{"formula": "Y2S2Te", "sg": "I4_1md, no. 109", "xc": "DFT (PBE)", "direction-averaged hole mass mh (harmonic mean) [mₑ]": 1.675}
{"formula": "Ba2LaNbO6", "sg": "C2/m", "xc": "AM05", "remark": "doubtful", "direction-averaged hole mass mh (harmonic mean) [mₑ]": 1.686}
{"formula": "BaPbZr2O6", "sg": "Pmm2, no. 25", "case": "ε_biax = +2% in the (001) plane", "xc": "DFT (PBE)", "remark": "doubtful", "direction-averaged hole mass mh (harmonic mean) [mₑ]": 1.696}
{"formula": "monoclinic Li2ZrO3", "sg": "C2/c, no. 15", "case": "+3% biaxial strain in (001), no Poisson relaxation", "xc": "DFT (PBE)", "remark": "doubtful", "direction-averaged hole mass mh (harmonic mean) [mₑ]": 1.382}
{"formula": "TiSi2O6", "sg": "C222, no. 21", "case": "ε_biax = -0.75% in the (001) plane", "xc": "DFT (PBEsol)", "direction-averaged hole mass mh (harmonic mean) [mₑ]": 2.026, "strain energy [meV per atom]": 0.753, "mean in-plane stress σ∥ (positive = tensile) [GPa]": -0.816}
{"formula": "Pb2Zn2SeTe3", "sg": "R3m, no. 160", "xc": "DFT (PBE)", "direction-averaged hole mass mh (harmonic mean) [mₑ]": 0.560}
{"formula": "TlSe-type TlInS2", "xc": "WC", "direction-averaged hole mass mh (harmonic mean) [mₑ]": 0.481}
{"formula": "Sc2InGaO6", "sg": "R3, no. 146", "xc": "DFT-LDA", "remark": "doubtful", "direction-averaged hole mass mh (harmonic mean) [mₑ]": 1.484}
{"formula": "ordered WS0.25Se1.75", "sg": "P3m1, no. 156", "case": "-2% [11-20] uniaxial strain", "xc": "PBE+D3(BJ)", "direction-averaged hole mass mh (harmonic mean) [mₑ]": 1.047, "strain energy [meV per atom]": 5.250, "axial stress under uniaxial loading (tensile positive) [GPa]": -4.339}
{"formula": "Ga2Al2PAs3", "sg": "P-4m2, no. 115", "case": "ε_biax = -1% in the (001) plane", "xc": "optB88-vdW", "direction-averaged hole mass mh (harmonic mean) [mₑ]": 0.194}
{"formula": "Pb2ZrSnO6", "sg": "P4mm, no. 99", "case": "ε_biax = -1% in the (110) plane", "xc": "DFT (PBEsol)", "direction-averaged hole mass mh (harmonic mean) [mₑ]": 1.006, "strain energy [meV per atom]": 2.562, "mean in-plane stress σ∥ (positive = tensile) [GPa]": -2.689}
{"formula": "Ba2BiTaS6", "sg": "Fm-3m, no. 225", "xc": "r2SCAN meta-GGA", "direction-averaged hole mass mh (harmonic mean) [mₑ]": 0.602}